amorphous form of In2O3, O atom (bonded to 3 In; 3.86 Å from the defect) at an O vacancy holding one H (charge -1; as H on metal; the missing O was bonded to 3 In; nearest metals In at 1.4 Å, In at 1.9 Å, In at 2.3 Å, In at 3.1 Å and In at 3.8 Å) | r2SCAN (remark: such values missed their lab check; a learned potential made the glass; metals trap two of the electrons, and in HSE06 such forms are almost never as stable as charge +1) | ¹⁷O quadrupole coupling constant (C_Q): 4.01 MHz | asymmetry η_Q of the quadrupole coupling tensor: 0.27
amorphous InGaZnO4 (cooled at 270 K/ps), O atom (bonded to 1 In and 2 Ga at 1.87 to 2.20 Å), defect-free, quenched sample 2 | LAK on r2SCAN geometries (remark: such values missed their lab check; a learned potential made the glass) | ¹⁷O quadrupole coupling constant (C_Q): 5.14 MHz
amorphous phase of In-Ga-Zn-O with 1:1:2 cation stoichiometry, O atom (bonded to 2 In and 2 Zn; 2.94 Å from the defect) at an O vacancy holding two H (charge 0; as two H on metals; the missing O was bonded to 1 In, 1 Ga and 2 Zn; nearest metals In at 1.9 Å, Zn at 2.4 Å, Zn at 2.4 Å, Ga at 2.7 Å and Zn at 3.4 Å) | r2SCAN (remark: such values missed their lab check; a learned potential made the glass; includes a lasting rearrangement of the glass; the sign means little, as η is near 1) | ¹⁷O quadrupole coupling constant (C_Q): 1.16 MHz | asymmetry η_Q of the quadrupole coupling tensor: 0.96
amorphous indium-gallium oxide (1:1 In:Ga), O atom (bonded to 3 In and 1 Ga; 2.65 Å from the defect) at interstitial H (charge +1; as a hydroxyl; nearest metals In at 2.7 Å, In at 2.7 Å, Ga at 2.8 Å, In at 2.8 Å and In at 2.9 Å) | HSE06 on r2SCAN geometries (remark: such values missed their lab check; a learned potential made the glass; includes a lasting rearrangement of the glass) | ¹⁷O quadrupole coupling constant (C_Q): -2.27 MHz
amorphous phase of In-Ga-Zn-O with 2:1:1 cation stoichiometry, O atom (bonded to 1 In and 2 Ga at 1.87 to 2.12 Å), pristine, quenched model 2 | LAK on r2SCAN geometries (remark: such values missed their lab check; a learned potential made the glass) | ¹⁷O quadrupole coupling constant (C_Q): 4.81 MHz
amorphous In-Ga-Zn oxide (In:Ga:Zn = 3:1:1), O atom (bonded to 2 In, 1 Ga and 1 Zn; 2.77 Å from the defect) at interstitial H (charge -1; as a hydroxyl; nearest metals In at 2.7 Å, In at 2.8 Å, In at 2.9 Å, Ga at 2.9 Å and Zn at 3.1 Å) | LAK on r2SCAN geometries (remark: such values missed their lab check; a learned potential made the glass; it may ionize in a larger cell; metals trap two of the electrons, and in HSE06 such forms are almost never as stable as charge +1; includes a lasting rearrangement of the glass) | ¹⁷O quadrupole coupling constant (C_Q): -2.56 MHz
amorphous phase of In-Ga-Zn-O with 3:1:2 cation stoichiometry, O atom (bonded to 2 In and 2 Zn at 1.91 to 2.29 Å), pristine, quenched model 4 | r2SCAN with semicore states (remark: such values missed their lab check; a learned potential made the glass; the sign means little, as η is near 1) | ¹⁷O quadrupole coupling constant (C_Q): 1.82 MHz
amorphous In-Ga-Zn oxide (In:Ga:Zn = 2:1:2), O atom (bonded to 1 In, 2 Ga and 1 Zn; 3.33 Å from the defect) at an O vacancy holding one H (charge -1; as H on metal; the missing O was bonded to 2 In, 1 Ga and 1 Zn; nearest metals Zn at 1.9 Å, In at 2.0 Å, In at 2.5 Å, Ga at 2.6 Å and Zn at 3.2 Å) | LAK on r2SCAN geometries (remark: such values missed their lab check; a learned potential made the glass; metals trap two of the electrons, and in HSE06 such forms are almost never as stable as charge +1) | ¹⁷O quadrupole coupling constant (C_Q): -3.40 MHz
amorphous phase of In-Ga-Zn-O with 1:1:4 cation stoichiometry, O atom (bonded to 1 Ga and 3 Zn; 2.74 Å from the defect) at an O vacancy holding one H (charge +1; as H on metal; the missing O was bonded to 1 In and 3 Zn; nearest metals Zn at 1.7 Å, Zn at 1.9 Å, In at 2.2 Å, Zn at 2.5 Å and Ga at 3.6 Å) | r2SCAN (remark: such values missed their lab check; a learned potential made the glass) | ¹⁷O quadrupole coupling constant (C_Q): -3.15 MHz | asymmetry η_Q of the quadrupole coupling tensor: 0.32
amorphous phase of In-Ga-Zn-O with 1:2:1 cation stoichiometry, O atom (bonded to 2 In and 2 Ga; 3.67 Å from the defect) at an O vacancy (charge 0; the missing O was bonded to 1 In, 1 Ga and 1 Zn; nearest metals Ga at 1.6 Å, Zn at 1.8 Å, In at 2.0 Å, Zn at 3.4 Å and Ga at 3.5 Å) | LAK on r2SCAN geometries (remark: such values missed their lab check; a learned potential made the glass) | ¹⁷O quadrupole coupling constant (C_Q): 3.21 MHz
amorphous In-Ga-Zn oxide (In:Ga:Zn = 4:2:3), O atom (bonded to 3 In and 1 Ga at 1.95 to 2.21 Å), defect-free, quenched sample 5 | HSE06 on r2SCAN geometries (remark: such values missed their lab check; a learned potential made the glass) | ¹⁷O quadrupole coupling constant (C_Q): -2.47 MHz
amorphous indium-zinc oxide (1:3 In:Zn), O atom (bonded to 1 In and 3 Zn; 3.86 Å from the defect) at interstitial H (charge +1; as a hydroxyl; nearest metals Zn at 2.5 Å, Zn at 2.5 Å, Zn at 2.5 Å, Zn at 2.6 Å and Zn at 2.7 Å) | HSE06 on r2SCAN geometries (remark: such values missed their lab check; a learned potential made the glass) | ¹⁷O quadrupole coupling constant (C_Q): -1.60 MHz